Computed values

Co diffusion along the Σ13 (320)[001] symmetric tilt grain boundary in fcc Cu by RPBE (remark: the same calculation in r2SCAN missed its lab check) -> migration energy of the substitutional cobalt–copper vacancy complex along [001] 0.47 eV, cobalt interstitial or interstitialcy migration barrier in the [001] direction 0.80 eV